crystal; symmetry; case; functional; remark; result
Ba2UNiO6; Fm-3m; -; TASK; -; net magnetization 0.20 Bohr magnetons per atom
C18H18Cl2N2O2; P-1; -; r2SCAN+D3(BJ); doubtful; directional harmonic mean hole mass ⟨1/m_h*⟩⁻¹ 3.216 m0
Ge5Si4C; Imm2; -1.5% biaxial strain in the (001) plane; DFT (PBEsol); -; V/N 18.8 Å³ per atom
KNaRbSb; P63mc; -; DSH+SOC; -; computed minimum direct band gap 1.123 eV